Calculations on BaSn4O2(BO3)2 in C2/c, No. 15 with r2SCAN with independent particles and HSE06's gap, at long wavelengths yield a long-wavelength birefringence in the independent-particle approximation of 0.050 and an index of refraction n(λ → ∞) at the independent-particle level of 2.04. With r²SCAN, we obtain for the samarium tantalum carbide SmTaC2 in R-3m, No. 166 a mean atomic volume of 13.8 A^3/atom. Calculations on the potassium nickel mercury sulfide KNi3HgS2 in R-3m, No. 166 with r²SCAN yield a mass density of 5.46 g/cm^3, an E_compound − E_competing phases of 37 meV per atom, a cohesive energy per atom of 3.55 eV atom⁻¹ and a total density of states (TDOS) at E_F of 0.41 per eV per atom. With r²SCAN, we obtain for Zn2Al3Sb3Se2 in C2 an effective mass of electrons of 0.13 m0. Calculations on Cs3Mn2GeCl9 in P-3m1, No. 164 with r2SCAN+rVV10 yield an electron density-of-states effective mass of 2.64 m0, a m*_e along the lightest axis of 1.08 m0, a heaviest principal electron mass of 1.36 m0, an energy separation to the next conduction band at the CBM of 0.36 eV, a hole density-of-states effective mass of 1.81 m0 and an effective hole mass m_h* along the direction of smallest mass of 0.91 m0. Calculations on the magnesium zinc nitride Mg2ZnN2 in P-3m1, No. 164 with r²SCAN yield a mass density of 4.20 g/cm^3 and a cohesive energy per atom of 3.30 eV atom⁻¹. When InS (Pnnm) is measured, the formation enthalpy is -138.1 kJ/mol (298.15 K). Calculations on indium monosulfide in Fm-3m, No. 225 with PBEsol yield a heat of formation of -0.45 eV atom⁻¹. With r²SCAN, we obtain for intermetallic LiPdBi in F-43m, No. 216 a mean atomic volume of 21.1 A^3/atom. With r²SCAN, we obtain for calcium diazenide in I4/mmm, No. 139 a mass density of 2.92 g/cm^3, an E_compound − E_competing phases of -71 meV per atom, a cohesive energy per atom of 4.53 eV atom⁻¹ and a total density of states (TDOS) at E_F of 0.09 per eV per atom. With r2SCAN, for the best-conducting or the mean polarisation, we obtain for the barium silver germanide BaAg2Ge2 in I4/mmm, No. 139 (remark: above a zero of ε1 at 3.38 eV that is too damped to count) an energy of the first plasmon for the polarisation of highest conductivity or averaged over polarisations of 11.38 eV. Calculations on the nickel beryllium silicide Ni2BeSi2 in P-3m1, No. 164 (pair: Be Si) with PET-OMATPES, in a cluster expansion on structures that the potential relaxed and DFT didn't yield an order–disorder transition temperature from an MLIP-based cluster expansion of 1842 K, a cluster-expansion antisite content at 1000 K based on a machine-learning force field of 1.2 % and an ordering energy ΔE_ord (CE trained on ML potential energies) of 78 meV per atom. Calculations on GeBrCl in P3m1, No. 156 with HSE06 yield a computed smallest valence-to-conduction band separation at the same k-point of 3.30 eV. Calculations on the barium cobalt sulfide Ba2CoS3 in Pnma, No. 62 with r²SCAN yield a total magnetic moment per atom of 0.00 Bohr magnetons per atom. With PBEsol, we obtain for the niobium nitride Nb4N3 in P-3m1, No. 164 a mean atomic volume of 11.8 A^3/atom. With r2SCAN+rVV10, we obtain for CaHg2O2 in C2/m a mean atomic volume of 17.5 A^3/atom. Calculations on manganese tetrafluoride in P4_332, No. 212 (temperature: 300) with Boltzmann equation in r2SCAN+U yield a κ_L,max/κ_L,min at 300 K from the r²SCAN+U phonon BTE of 1.00, a mean relative phonon linewidth at 300 K (BTE, r2SCAN+U) of 2.6 % and a relative contribution of phonon coherences to the lattice thermal conductivity at 300 K (BTE, r2SCAN+U) of 25 %.